Simulation summary

Within HSE06 hybrid DFT, orthorhombic sodium tantalum oxide (Pnma) is found to have a calculated smallest direct band-gap energy Eg,dir of 4.21 eV. Experiment gives it a band gap of 4.0 eV (perovskite, approximate).
Within HSE06 hybrid DFT, Ag3SiH2I3 (P21/m) is found to have a calculated smallest direct band-gap energy Eg,dir of 2.13 eV.
Within HSE06 hybrid DFT, monoclinic Mg6Se5S (C2/m) is found to have a calculated smallest direct band-gap energy Eg,dir of 2.89 eV and a calculated SOC-corrected band gap of 2.65 eV.
Within HSE06 hybrid DFT, hexagonal InAlO3 (P63/mmc) is found to have a calculated smallest direct band-gap energy Eg,dir of 4.44 eV, a crystallographic density Dx of 5.83 g cm⁻³ and an energy relative to competing phases of 36 meV per atom.